Computed values

DFT (PBEsol) predicts that the (11-20) HgIn4As4Se surface (space group R3m, No. 160) (film 6.5 angstroms in thickness) has a conduction band minimum below the vacuum level of 4.47 eV.